Relaxed structures from a DFT study of interstitial H near the interface of GeO2 on Ge(001)

They can include metastable forms and reference structures, such as a clean host or a free molecule. Learned potentials proposed many of the starting structures, and made any amorphous part.

A periodic cell (Ge124H7O63, charge +1), relaxed in r2SCAN:
194
Lattice="11.3532 0 0 0 11.3532 0 0.4811 -0.3806 28.5721" pbc="T T T"
H 4.363 9.256 0.043
O 5.054 4.762 0.1
O 5.887 0.583 0.513
O 3.187 2.781 0.816
O 8.573 8.209 0.781
Ge 7.501 1.048 1.032
H 11.13 5.392 0.984
Ge 2.045 7.407 1.255
Ge 9.813 9.393 1.302
Ge 1.969 1.627 1.436
Ge 4.251 4.031 1.488
Ge 10.181 4.313 1.507
Ge 3.868 9.135 1.465
Ge 7.458 7.072 1.638
H 6.974 2.329 2.044
Ge 2.934 5.629 2.746
Ge 0.23 8.337 2.655
Ge 3.04 11.138 2.681
Ge 8.706 11.076 2.722
Ge 0.2 2.739 2.753
Ge 5.734 8.313 2.834
Ge 5.769 2.892 3.031
Ge 8.747 5.563 3.006
Ge 10.095 1.279 4.107
Ge 1.521 9.853 4.147
Ge 4.453 1.17 4.194
Ge 1.558 4.184 4.2
Ge 7.161 9.811 4.177
Ge 4.397 6.893 4.28
Ge 10.223 7.009 4.261
Ge 7.286 4.208 4.393
Ge 3.022 2.715 5.55
Ge 8.713 2.674 5.631
Ge 2.961 8.406 5.586
Ge 8.691 8.435 5.568
Ge 0.119 11.235 5.596
Ge 0.209 5.566 5.697
Ge 5.863 11.218 5.687
Ge 5.804 5.567 5.759
Ge 1.572 1.313 6.982
Ge 7.285 7.032 7.04
Ge 4.4 9.792 7.037
Ge 7.29 1.288 7.077
Ge 4.401 4.086 7.087
Ge 10.117 4.123 7.051
Ge 1.613 6.989 7.085
Ge 10.073 9.828 7.05
Ge 2.985 -0.108 8.409
Ge 8.679 5.569 8.425
Ge 0.191 2.716 8.457
Ge 5.854 2.696 8.48
Ge 3.012 5.55 8.499
Ge 0.152 8.396 8.458
Ge 5.847 8.41 8.47
Ge 8.687 11.233 8.506
Ge 1.593 9.822 9.843
Ge 4.396 1.285 9.861
Ge 10.132 1.304 9.895
Ge 1.582 4.128 9.91
Ge 7.27 4.165 9.851
Ge 4.456 6.972 9.898
Ge 10.08 6.969 9.874
Ge 7.245 9.824 9.916
Ge 0.204 -0.139 11.287
Ge 5.779 -0.122 11.299
Ge 3.023 2.708 11.316
Ge 8.709 2.778 11.256
Ge 5.857 5.537 11.309
Ge 11.498 5.557 11.294
Ge 3.024 8.427 11.27
Ge 8.668 8.382 11.31
Ge 7.204 1.391 12.586
Ge 1.592 6.999 12.646
Ge 1.631 1.246 12.729
Ge 4.428 4.143 12.749
Ge 7.242 6.961 12.737
Ge 10.135 9.799 12.691
Ge 10.106 4.151 12.754
Ge 4.387 9.825 12.781
Ge 8.63 -0.043 13.886
Ge 11.574 2.676 14.089
Ge 2.97 5.596 14.091
Ge 11.589 8.376 14.134
Ge 5.856 2.717 14.159
Ge 8.686 5.595 14.172
Ge 5.787 8.357 14.155
Ge 2.997 -0.124 14.284
Ge 7.323 9.852 15.312
Ge 10.066 1.236 15.37
Ge 1.632 4.111 15.494
Ge 7.264 4.163 15.577
Ge 4.278 7.011 15.625
Ge 10.19 6.955 15.576
Ge 4.528 1.256 15.666
Ge 1.561 9.767 15.732
Ge 9.172 8.937 16.577
Ge 10.893 10.758 16.724
Ge 8.952 2.87 16.781
Ge 3.337 3.031 16.922
Ge 11.363 5.252 16.902
Ge 5.644 5.454 16.895
Ge 6.041 11.118 16.901
O 10.11 4.076 17.318
Ge 2.959 8.393 17.284
O 4.496 4.246 17.531
H 6.928 0.613 17.81
H 0.595 5.612 18.247
O 6.375 6.443 18.185
O 8.405 8.825 18.184
O 10.808 0.158 18.344
O 8.466 2.146 18.328
O 2.504 2.484 18.388
Ge 4.713 9.718 18.387
O 2.1 7.42 18.573
O 3.966 11.094 19.224
O 10.683 7.491 19.337
O 6.749 3.906 19.551
Ge 9.203 8.398 19.677
O 5.509 8.747 19.652
O 1.118 9.734 19.671
Ge 8.256 3.019 19.817
Ge 6.362 7.223 19.757
Ge 0.966 7.996 19.791
Ge 11.087 10.788 19.9
Ge 2.612 2.972 20.061
O 9.644 4.005 20.175
O 3.855 4.172 20.292
O 1.135 3.78 20.49
O 7.965 7.466 20.461
O 9.729 9.846 20.518
Ge 5.518 4.408 20.712
Ge 3.975 0.234 20.886
O 5.654 6.134 20.948
O 11.516 0.732 20.95
O 2.868 1.563 21.058
O 8.049 1.905 21.146
O 5.604 0.687 21.332
Ge 10.96 3.892 21.315
O 1.261 7.571 21.464
O 3.498 10.225 21.859
Ge 6.579 1.911 22.095
O 10.877 5.419 22.116
O 5.892 3.522 22.178
Ge 11.24 1.082 22.636
O 10.692 2.736 22.593
O 5.693 8.414 22.563
Ge 0.421 6.74 22.766
Ge 4.417 9.497 23.141
O 10.068 -0.045 23.216
O 3.464 2.762 23.59
O 10.442 7.586 23.588
O 1.278 0.963 23.697
O 7.003 1.511 23.725
O 7.703 6.417 23.692
Ge 6.11 7.168 23.749
H 3.952 3.514 23.948
O 4.659 6.14 23.938
O 1.679 6.278 23.901
O 3.219 8.636 24.076
O 5.019 10.81 24.133
Ge 3.182 6.951 24.525
Ge 6.563 0.081 24.608
Ge 2.125 2.223 24.562
Ge 9.243 6.737 24.574
O 7.925 10.334 24.615
O 1.072 3.591 24.823
Ge 9.524 -0.287 24.863
O 10.062 5.269 25.086
O 6.015 8.21 25.174
O 10.476 9.787 25.564
H 9.5 0.978 25.693
Ge 11.296 4.338 25.906
O 2.788 1.519 26.023
O 8.741 7.627 26.016
O 6.391 0.654 26.259
O 3.094 6.755 26.268
Ge 7.093 7.987 26.511
O 1.709 10.164 26.506
O 10.458 3.014 26.71
Ge 11.514 9.451 26.894
O 11.784 7.732 26.963
Ge 2.631 0.161 27.083
O 0.887 5.11 27.176
O 6.419 6.565 27.273
Ge 1.745 6.638 27.4
O 6.884 9.43 27.496
Ge 5.91 10.912 27.51
O 8.13 4.263 27.628
O 4.171 10.811 27.556
Ge 9.434 3.188 28.124
O 8.762 1.542 28.316
Ge 6.989 5.36 28.411
O 10.771 9.921 28.424
O 1.742 0.666 28.506

A periodic cell (Ge124H7O63, charge -1), relaxed in r2SCAN:
194
Lattice="11.3532 0 0 0 11.3532 0 0.4811 -0.3806 28.5721" pbc="T T T"
O 5.117 4.729 0.143
H 4.38 9.322 0.107
O 5.712 0.612 0.476
O 8.568 8.262 0.814
O 3.199 2.823 0.87
H 11.129 5.356 0.981
Ge 7.19 1.418 1.103
Ge 2.027 7.461 1.326
Ge 9.641 9.618 1.391
Ge 2.01 1.646 1.475
Ge 10.161 4.299 1.517
Ge 3.882 9.174 1.527
Ge 4.371 3.981 1.587
Ge 7.467 7.122 1.665
Ge 0.162 8.446 2.637
Ge 2.966 5.627 2.721
Ge 8.393 0.067 2.822
Ge 0.203 2.737 2.77
Ge 3.061 11.167 2.753
Ge 6.027 2.675 2.895
Ge 5.741 8.322 2.891
Ge 8.756 5.584 3.018
H 7.337 1.228 3.636
Ge 10.129 1.262 4.135
Ge 4.496 1.241 4.194
Ge 1.568 4.209 4.189
Ge 1.536 9.839 4.172
Ge 7.192 9.795 4.22
Ge 7.286 4.167 4.334
Ge 4.386 6.884 4.294
Ge 10.256 7.027 4.253
Ge 3.015 2.718 5.536
Ge 8.743 2.688 5.614
Ge 2.979 8.409 5.606
Ge 8.704 8.4 5.577
Ge 0.156 11.233 5.614
Ge 5.826 5.538 5.719
Ge 0.214 5.571 5.695
Ge 5.86 11.222 5.68
Ge 1.586 1.326 6.994
Ge 7.303 1.297 7.049
Ge 7.283 7.008 7.034
Ge 4.41 9.811 7.048
Ge 10.078 9.826 7.044
Ge 4.406 4.087 7.067
Ge 10.116 4.131 7.054
Ge 1.616 6.991 7.087
Ge 2.99 -0.1 8.419
Ge 8.684 5.569 8.432
Ge 8.689 -0.112 8.492
Ge 0.192 2.725 8.459
Ge 5.863 2.696 8.461
Ge 3.024 5.55 8.49
Ge 0.154 8.401 8.458
Ge 5.854 8.406 8.46
Ge 7.273 4.16 9.847
Ge 1.596 9.826 9.844
Ge 4.412 1.29 9.858
Ge 10.135 1.306 9.889
Ge 1.593 4.13 9.906
Ge 4.461 6.974 9.892
Ge 10.083 6.973 9.874
Ge 7.254 9.824 9.904
Ge 0.207 -0.135 11.286
Ge 5.789 -0.123 11.295
Ge 3.033 2.709 11.312
Ge 8.712 2.775 11.254
Ge 5.863 5.538 11.303
Ge 11.505 5.559 11.289
Ge 3.029 8.428 11.267
Ge 8.674 8.389 11.308
Ge 7.211 1.388 12.585
Ge 1.595 7.004 12.645
Ge 1.638 1.248 12.725
Ge 4.435 4.146 12.744
Ge 10.112 4.152 12.747
Ge 7.246 6.964 12.731
Ge 10.139 9.804 12.69
Ge 4.392 9.826 12.777
Ge 8.638 -0.041 13.89
Ge 11.58 2.677 14.086
Ge 2.974 5.597 14.085
Ge 0.238 8.382 14.137
Ge 5.862 2.718 14.153
Ge 8.691 5.599 14.165
Ge 5.791 8.36 14.154
Ge 3.002 -0.124 14.284
Ge 7.33 9.852 15.313
Ge 10.077 1.237 15.373
Ge 1.638 4.113 15.491
Ge 7.272 4.165 15.57
Ge 4.277 7.009 15.622
Ge 10.19 6.957 15.575
Ge 4.533 1.259 15.661
Ge 1.563 9.77 15.739
Ge 9.177 8.939 16.582
Ge 10.896 10.762 16.739
Ge 8.962 2.877 16.776
Ge 3.342 3.033 16.918
Ge 11.369 5.256 16.897
Ge 5.647 5.452 16.884
Ge 6.045 11.12 16.897
O 10.124 4.075 17.329
Ge 2.955 8.386 17.286
O 4.498 4.249 17.536
H 6.924 0.603 17.823
H 0.604 5.625 18.239
O 6.391 6.445 18.171
O 8.408 8.831 18.192
O 8.47 2.148 18.322
O 10.794 0.16 18.363
O 2.505 2.475 18.381
Ge 4.71 9.716 18.368
O 2.107 7.432 18.603
O 3.952 11.09 19.202
O 10.685 7.5 19.342
O 6.739 3.901 19.532
O 5.518 8.753 19.638
Ge 6.361 7.224 19.741
Ge 9.201 8.397 19.684
O 1.107 9.748 19.686
Ge 8.247 3.018 19.81
Ge 0.965 8.009 19.813
Ge 11.072 10.796 19.923
Ge 2.597 2.954 20.056
O 9.626 4.011 20.18
O 3.836 4.16 20.286
O 1.114 3.754 20.474
O 7.961 7.457 20.457
O 9.717 9.845 20.535
Ge 5.502 4.405 20.689
Ge 3.963 0.217 20.869
O 5.628 6.131 20.913
O 11.492 0.739 20.975
O 2.855 1.545 21.051
O 8.036 1.903 21.135
O 5.592 0.705 21.277
Ge 10.949 3.896 21.316
O 1.242 7.6 21.489
O 3.495 10.19 21.816
Ge 6.561 1.911 22.08
O 10.884 5.443 22.072
O 5.884 3.528 22.155
O 10.67 2.75 22.596
O 5.673 8.387 22.553
Ge 11.239 1.102 22.668
Ge 0.399 6.752 22.787
Ge 4.401 9.477 23.123
O 10.081 -0.028 23.259
O 3.439 2.828 23.596
O 10.4 7.591 23.575
O 1.304 1.007 23.683
O 6.968 1.523 23.709
O 7.683 6.411 23.685
Ge 6.091 7.16 23.763
O 4.635 6.138 23.944
O 1.666 6.281 23.901
H 3.943 3.562 23.968
O 5.001 10.833 24.045
O 3.201 8.633 24.065
Ge 6.53 0.085 24.591
Ge 2.121 2.264 24.591
Ge 9.216 6.738 24.589
Ge 3.162 6.954 24.552
O 7.892 10.344 24.553
O 1.038 3.606 24.842
Ge 9.485 -0.298 24.893
O 10.083 5.282 25.036
O 5.997 8.216 25.168
O 10.368 9.741 25.598
H 9.437 0.964 25.728
Ge 11.277 4.366 25.942
O 2.796 1.57 26.044
O 8.69 7.592 26.031
O 6.339 0.656 26.225
O 3.089 6.756 26.284
O 1.556 10.328 26.4
Ge 7.05 7.99 26.536
O 10.424 3.05 26.729
O 0.477 7.787 26.91
Ge 11.461 9.489 26.92
Ge 2.612 0.174 27.068
O 0.872 5.16 27.184
O 6.34 6.608 27.32
O 4.126 10.686 27.352
Ge 1.745 6.683 27.451
O 6.884 9.465 27.457
Ge 5.858 10.911 27.488
O 8.214 4.484 27.597
Ge 9.361 3.247 28.127
O 8.498 1.711 28.244
O 10.772 9.965 28.448
O 1.808 0.65 28.54
Ge 6.978 5.415 28.453

A periodic cell (Ge124H7O63, charge -1), relaxed in r2SCAN:
194
Lattice="11.3532 0 0 0 11.3532 0 0.4811 -0.3806 28.5721" pbc="T T T"
O 4.983 4.857 0.074
H 4.385 9.293 0.07
O 5.746 0.56 0.598
O 3.195 2.811 0.827
O 8.606 8.233 0.784
H 7.522 4.025 1.057
H 0.051 5.416 1.181
Ge 7.222 1.331 1.276
Ge 2.054 7.428 1.288
Ge 9.79 9.46 1.333
Ge 10.301 4.374 1.423
Ge 2.003 1.64 1.458
Ge 4.324 4.024 1.49
Ge 3.905 9.152 1.495
Ge 7.502 7.055 1.614
Ge 8.612 11.173 2.644
Ge 0.202 2.751 2.738
Ge 2.972 5.614 2.741
Ge 0.227 8.389 2.674
Ge 3.103 11.171 2.714
Ge 5.989 2.797 2.786
Ge 5.787 8.307 2.836
Ge 8.84 5.559 2.967
Ge 4.544 1.279 4.14
Ge 10.095 1.257 4.069
Ge 1.56 9.879 4.148
Ge 1.577 4.177 4.19
Ge 7.208 9.834 4.165
Ge 7.324 4.179 4.281
Ge 4.425 6.893 4.268
Ge 10.234 7.032 4.262
Ge 3.058 2.717 5.527
Ge 8.734 2.682 5.588
Ge 2.992 8.411 5.575
Ge 8.707 8.449 5.567
Ge 5.876 11.248 5.644
Ge 0.136 11.251 5.58
Ge 5.853 5.526 5.691
Ge 0.229 5.575 5.676
Ge 1.598 1.326 6.959
Ge 7.316 1.296 7.047
Ge 10.132 4.126 7.023
Ge 7.297 7.015 7.002
Ge 4.43 9.814 7.011
Ge 10.096 9.839 7.042
Ge 4.433 4.091 7.059
Ge 1.635 6.992 7.069
Ge 3.001 -0.102 8.39
Ge 0.21 2.723 8.435
Ge 8.696 5.57 8.404
Ge 0.172 8.4 8.444
Ge 5.868 8.408 8.436
Ge 8.706 -0.107 8.491
Ge 5.879 2.698 8.458
Ge 3.042 5.553 8.476
Ge 4.417 1.288 9.843
Ge 7.29 4.166 9.836
Ge 1.613 9.826 9.83
Ge 10.153 1.314 9.88
Ge 1.605 4.133 9.89
Ge 4.475 6.981 9.878
Ge 10.097 6.969 9.857
Ge 7.264 9.822 9.892
Ge 8.729 2.782 11.246
Ge 0.22 -0.135 11.275
Ge 5.796 -0.125 11.282
Ge 3.041 2.708 11.302
Ge 5.874 5.542 11.292
Ge 11.516 5.558 11.28
Ge 3.041 8.429 11.259
Ge 8.685 8.384 11.296
Ge 7.224 1.387 12.572
Ge 1.607 7.003 12.639
Ge 1.647 1.247 12.721
Ge 4.445 4.146 12.734
Ge 10.125 4.153 12.745
Ge 7.256 6.964 12.726
Ge 10.15 9.803 12.681
Ge 4.402 9.826 12.772
Ge 8.645 -0.044 13.887
Ge 5.874 2.716 14.144
Ge 11.587 2.674 14.086
Ge 2.984 5.595 14.083
Ge 0.249 8.381 14.132
Ge 8.7 5.597 14.16
Ge 5.8 8.359 14.152
Ge 3.01 -0.127 14.281
Ge 7.335 9.851 15.316
Ge 10.08 1.236 15.377
Ge 1.647 4.109 15.491
Ge 7.281 4.163 15.568
Ge 4.283 7.011 15.624
Ge 10.198 6.956 15.569
Ge 4.543 1.258 15.652
Ge 1.571 9.767 15.743
Ge 9.183 8.935 16.583
Ge 10.901 10.76 16.743
Ge 8.965 2.875 16.786
Ge 3.353 3.026 16.918
Ge 11.376 5.256 16.893
Ge 5.654 5.451 16.883
Ge 6.044 11.117 16.901
O 10.135 4.07 17.328
Ge 2.961 8.385 17.302
O 4.506 4.246 17.53
H 6.929 0.607 17.817
H 0.613 5.633 18.231
O 6.399 6.436 18.172
O 8.416 8.819 18.192
O 8.465 2.151 18.332
O 10.794 0.154 18.368
O 2.54 2.445 18.384
Ge 4.716 9.716 18.389
O 2.118 7.431 18.621
O 3.959 11.072 19.246
O 10.696 7.495 19.34
O 6.729 3.894 19.548
O 5.534 8.744 19.642
Ge 6.369 7.211 19.745
Ge 9.21 8.384 19.686
O 1.11 9.745 19.685
Ge 8.239 3.017 19.825
Ge 0.97 8.007 19.831
Ge 11.074 10.788 19.929
Ge 2.604 2.947 20.057
O 9.619 4.012 20.177
O 3.828 4.168 20.282
O 1.102 3.735 20.424
O 7.971 7.441 20.456
O 9.719 9.833 20.537
Ge 5.492 4.401 20.704
Ge 3.97 0.213 20.91
O 5.628 6.129 20.919
O 11.488 0.724 20.989
O 2.869 1.553 21.07
O 8.033 1.911 21.16
O 5.601 0.693 21.319
Ge 10.956 3.899 21.298
O 1.23 7.624 21.515
O 3.5 10.207 21.886
O 10.899 5.453 22.037
Ge 6.561 1.913 22.111
O 5.858 3.52 22.17
O 10.69 2.763 22.585
O 5.672 8.399 22.582
Ge 11.232 1.107 22.679
Ge 0.408 6.734 22.806
Ge 4.414 9.489 23.188
O 10.044 0.019 23.291
O 3.289 2.963 23.631
O 10.422 7.558 23.625
O 1.301 0.994 23.686
O 6.955 1.548 23.75
O 7.694 6.421 23.714
Ge 6.109 7.179 23.794
O 1.707 6.234 23.869
O 4.668 6.14 23.979
H 3.851 3.618 24.063
O 3.216 8.62 24.117
O 5.014 10.84 24.122
Ge 2.052 2.261 24.642
Ge 9.223 6.713 24.636
Ge 3.172 6.927 24.561
O 7.908 10.397 24.644
Ge 6.535 0.124 24.665
Ge 9.506 -0.241 24.948
O 0.853 3.458 25.002
O 10.073 5.253 25.065
O 6.027 8.26 25.18
O 10.419 9.787 25.605
H 9.5 1.013 25.799
O 2.846 1.523 26.014
Ge 11.113 4.27 26.095
O 8.707 7.609 26.061
O 6.352 0.72 26.298
O 3.066 6.672 26.285
O 1.658 10.253 26.425
Ge 7.072 8.043 26.555
O 10.224 3.046 26.939
O 0.473 7.749 26.87
Ge 11.525 9.463 26.892
Ge 2.656 0.161 27.078
O 0.804 5.114 27.242
O 8.076 4.504 27.365
Ge 1.709 6.617 27.433
O 6.299 6.731 27.386
O 4.18 10.728 27.438
O 6.948 9.525 27.472
Ge 5.913 10.956 27.562
Ge 9.055 3.32 28.342
Ge 6.951 5.412 28.373
O 1.804 0.647 28.521
O 8.616 1.562 28.467
O 10.873 9.912 28.454

A periodic cell (Ge124H7O63, charge -1), relaxed in r2SCAN:
194
Lattice="11.3532 0 0 0 11.3532 0 0.4811 -0.3806 28.5721" pbc="T T T"
H 4.196 9.358 0.049
O 5.81 0.483 0.596
O 8.938 8.514 0.735
O 3.093 2.714 0.878
H 11.171 5.326 0.975
Ge 7.693 7.306 1.184
Ge 7.208 1.342 1.32
Ge 2.047 7.448 1.318
Ge 1.887 1.559 1.449
Ge 4.234 3.96 1.379
Ge 10.035 9.705 1.412
H 6.112 5.581 1.531
Ge 3.901 9.15 1.517
Ge 10.158 4.345 1.563
Ge 3 5.613 2.693
Ge 5.884 8.271 2.691
Ge 3.051 11.145 2.72
Ge 8.649 11.252 2.703
Ge 0.159 2.733 2.774
Ge 5.901 2.82 2.774
Ge 0.276 8.43 2.75
Ge 8.671 5.724 2.871
Ge 4.503 1.268 4.122
Ge 7.202 9.823 4.113
Ge 10.078 1.297 4.156
Ge 1.585 4.196 4.154
Ge 7.298 4.219 4.225
Ge 4.474 6.935 4.188
Ge 10.195 7.034 4.221
Ge 1.589 9.877 4.231
Ge 3.039 2.726 5.516
Ge 8.693 8.459 5.549
Ge 8.698 2.739 5.595
Ge 0.21 5.585 5.637
Ge 3.033 8.398 5.58
Ge 5.878 11.245 5.607
Ge 0.13 11.258 5.619
Ge 5.837 5.548 5.656
Ge 1.593 1.343 6.972
Ge 7.29 1.315 7.029
Ge 4.419 4.114 7.036
Ge 10.12 4.155 7.02
Ge 1.624 6.997 7.045
Ge 7.285 7.023 6.988
Ge 4.443 9.823 7.009
Ge 10.073 9.839 7.045
Ge 3.003 -0.094 8.388
Ge 0.193 2.741 8.435
Ge 5.855 2.713 8.445
Ge 8.686 5.593 8.402
Ge 0.162 8.404 8.435
Ge 5.868 8.416 8.437
Ge 8.683 -0.093 8.48
Ge 3.022 5.56 8.465
Ge 4.407 1.302 9.844
Ge 7.275 4.178 9.825
Ge 1.603 9.834 9.821
Ge 10.134 1.324 9.873
Ge 1.593 4.144 9.891
Ge 4.459 6.989 9.869
Ge 10.087 6.984 9.86
Ge 7.256 9.833 9.895
Ge 8.709 2.792 11.242
Ge 0.206 -0.126 11.266
Ge 5.786 -0.114 11.284
Ge 3.026 2.716 11.305
Ge 5.858 5.55 11.288
Ge 11.504 5.568 11.281
Ge 3.028 8.437 11.256
Ge 8.676 8.397 11.301
Ge 7.208 1.399 12.579
Ge 1.594 7.012 12.641
Ge 1.631 1.253 12.72
Ge 4.431 4.154 12.737
Ge 10.109 4.161 12.743
Ge 7.241 6.97 12.726
Ge 10.14 9.815 12.683
Ge 4.389 9.834 12.771
Ge 8.635 -0.03 13.89
Ge 11.572 2.681 14.085
Ge 2.971 5.603 14.089
Ge 11.588 8.387 14.134
Ge 5.853 2.723 14.155
Ge 8.683 5.602 14.164
Ge 5.786 8.366 14.153
Ge 2.994 -0.122 14.284
Ge 7.322 9.862 15.314
Ge 10.07 1.245 15.384
Ge 1.629 4.117 15.495
Ge 7.265 4.166 15.577
Ge 4.272 7.018 15.633
Ge 10.181 6.966 15.572
Ge 4.517 1.265 15.668
Ge 1.558 9.768 15.746
Ge 9.169 8.95 16.584
Ge 10.896 10.768 16.747
Ge 8.951 2.878 16.796
Ge 3.326 3.037 16.939
Ge 11.355 5.262 16.897
Ge 5.641 5.455 16.894
Ge 6.026 11.119 16.905
O 10.105 4.088 17.339
Ge 2.944 8.384 17.313
O 4.496 4.247 17.54
H 6.907 0.606 17.827
H 0.596 5.633 18.236
O 6.384 6.43 18.194
O 8.396 8.841 18.194
O 8.471 2.139 18.344
O 10.821 0.16 18.376
O 2.492 2.5 18.415
Ge 4.705 9.711 18.397
O 2.103 7.423 18.634
O 10.674 7.509 19.334
O 3.963 11.076 19.258
O 6.766 3.896 19.575
Ge 9.195 8.411 19.684
O 5.512 8.738 19.659
O 1.116 9.733 19.717
Ge 8.262 2.991 19.846
Ge 6.363 7.214 19.762
Ge 0.95 7.996 19.839
Ge 11.09 10.794 19.938
Ge 2.617 2.964 20.095
O 9.664 3.955 20.2
O 3.869 4.16 20.295
O 7.965 7.466 20.465
O 9.718 9.856 20.536
O 1.148 3.765 20.564
Ge 5.528 4.397 20.73
Ge 3.98 0.209 20.923
O 11.524 0.73 20.994
O 5.655 6.125 20.952
O 2.891 1.555 21.084
O 8.043 1.881 21.177
O 5.609 0.677 21.349
Ge 10.958 3.866 21.37
O 1.177 7.587 21.523
O 3.497 10.209 21.902
Ge 6.574 1.896 22.136
O 10.84 5.411 22.13
O 5.903 3.516 22.195
O 10.67 2.7 22.635
O 5.664 8.39 22.607
Ge 11.316 1.076 22.699
Ge 11.708 6.73 22.832
Ge 4.4 9.476 23.201
O 10.262 -0.135 23.333
O 3.381 3.047 23.573
O 1.419 1.061 23.658
O 7.657 6.38 23.695
O 10.373 7.557 23.667
O 6.955 1.512 23.776
Ge 6.068 7.132 23.787
O 4.609 6.107 23.935
O 1.644 6.256 23.916
H 3.933 3.723 23.986
O 3.193 8.608 24.116
O 5.024 10.798 24.162
O 7.952 10.332 24.514
Ge 2.16 2.342 24.596
Ge 9.165 6.685 24.644
Ge 3.143 6.917 24.567
Ge 6.576 0.048 24.652
Ge 9.522 -0.292 24.923
O 0.962 3.557 24.938
O 10.005 5.21 25.074
O 5.973 8.146 25.221
H 9.429 1.033 25.65
O 10.292 9.803 25.842
O 2.951 1.633 25.984
Ge 11.196 4.331 26.016
O 8.609 7.471 26.115
O 6.499 0.563 26.318
O 3.08 6.661 26.292
O 1.641 10.437 26.262
Ge 6.959 7.84 26.626
O 10.337 3.031 26.819
O 0.577 7.873 26.862
Ge 11.618 9.583 26.934
Ge 2.694 0.254 27.017
O 0.763 5.209 27.223
O 6.161 6.472 27.363
O 4.187 10.776 27.412
Ge 1.732 6.68 27.453
O 6.833 9.325 27.547
Ge 5.933 10.851 27.577
O 8.02 4.27 27.748
Ge 9.32 3.195 28.259
O 1.78 0.714 28.427
O 5.279 4.128 28.366
O 8.626 1.583 28.516
Ge 6.715 5.207 28.491
O 11.251 10.094 28.565
